DFT results

SrCdAgSn2 [I-4m2]; PBEsol+D3(BJ); DOS within ~0.2 eV of E_F: 0.212 states/eV per atom